{"compound": "HfZrO4", "space_group": "I41/amd", "system": "V(Zr)⁰, 24-atom host supercell, chemical potentials taken from the elemental phases", "method": "WC", "remark": "doubtful: it includes the strain energy of another functional's geometry", "defect formation energy [eV]": 16.37}
{"compound": "Ca3SbBr3", "space_group": "Pm-3m", "system": "Sb(Br)⁰, 28-atom host supercell, chemical potentials taken from the elemental phases", "method": "PET-OMat-S (machine-learned potential)", "defect formation energy [eV]": 3.98}
{"compound": "LaPd2Al4Si", "space_group": "P4/nmm", "system": "V(Si)⁰, 32-atom host supercell, chemical potentials taken from the elemental phases", "method": "PET-MAD-S 1.6 (machine-learned potential)", "defect formation energy [eV]": 2.00}
{"compound": "GaAl2BAs4", "space_group": "R3m", "system": "Al(As)⁰ (next to 1 Al and 3 B), 32-atom host supercell, chemical potentials taken from the elemental phases", "method": "HSE06 hybrid DFT", "remark": "doubtful: it includes the strain energy of another functional's geometry", "defect formation energy [eV]": 1.96}
{"compound": "SnSi2As4", "space_group": "P-42m", "system": "Si(i)⁰, 28-atom host supercell, chemical potentials taken from the elemental phases", "method": "HSE06 hybrid DFT", "remark": "doubtful: it includes the strain energy of another functional's geometry", "defect formation energy [eV]": 2.23}
{"compound": "USbTe", "space_group": "P4/nmm", "system": "neutral Sb-on-Te antisite, 24-atom cell, from the pure elements", "method": "r2SCAN meta-GGA", "remark": "doubtful: it includes the strain energy of another functional's geometry", "defect formation energy [eV]": 1.35}
{"compound": "Cd2Zn5S6Se", "space_group": "R3m", "system": "neutral Cd-on-Zn antisite (site 1 of 5), 42-atom cell, from the pure elements", "method": "HSE06 hybrid DFT", "remark": "doubtful: it includes the strain energy of another functional's geometry", "defect formation energy [eV]": 0.44}
{"compound": "Zr3IrCoNiAl3", "space_group": "P3", "system": "Ir(Zr)⁰, 27-atom host supercell, chemical potentials taken from the elemental phases", "method": "HSE06 hybrid DFT", "remark": "doubtful: it includes the strain energy of another functional's geometry", "defect formation energy [eV]": 1.58}
{"compound": "Au3Sb2", "space_group": "P21/c", "system": "neutral Sb-on-Au antisite (4-fold site), 30-atom cell, Sb-rich", "method": "DFT (PBEsol)", "defect formation energy [eV]": 0.33}
{"compound": "TiNbMoAl5", "space_group": "P4/mmm", "system": "Al(Mo)⁰, 32-atom host supercell, chemical potentials taken from the elemental phases", "method": "r2SCAN meta-GGA", "defect formation energy [eV]": -0.82}
{"compound": "NaBaBO3", "space_group": "C2/m", "system": "V(Ba)⁰, 48-atom host supercell, chemical potentials taken from the elemental phases", "method": "rMS-RPBEl", "remark": "doubtful: it includes the strain energy of another functional's geometry", "defect formation energy [eV]": 7.81}
{"compound": "HfFeCo4", "space_group": "F-43m", "system": "H(i)⁰, 24-atom host supercell, chemical potentials taken from the elemental phases", "method": "PET-OMat-S (machine-learned potential)", "defect formation energy [eV]": 0.12}